Computed values

Q: What does r2SCAN on HSE06 geometries give for a cobalt-for-titanium substitution (Co_Ti) in anatase (titanium(IV) oxide) (charge +1, spin 1, about Cs symmetry, nucleus: Ti with 6 O at 1.93 to 1.97 Å, 3.72 Å from the atom with the most spin) (remark: hardly checked against measurements for such a metal; a lower, rearranged state exists; in a test radical the isotropic part was over 25% off the all-electron value)?
A: The ⁴⁷Ti isotropic hyperfine coupling constant is -1.15 MHz and the axial component of the ⁴⁷Ti hyperfine tensor, (A∥ − a_iso)/2 is -0.28 MHz.

Task: estimate the r2SCAN on HSE06 geometries result for a titanium-for-aluminum substitution (Ti_Al) in wurtzite aluminium nitride (charge -1, spin 1, about C3v symmetry, nucleus: Ti with 4 N at 2.07 to 2.22 Å, part of the defect and with the most spin) (remark: transition-metal guests' couplings missed their lab check; much of the isotropic part may be the PAW potential's error; the orbital term is left out, and may be large; in a test radical the isotropic part was over 25% off the all-electron value).
Answer: ⁴⁷Ti isotropic hyperfine coupling constant 15.2 MHz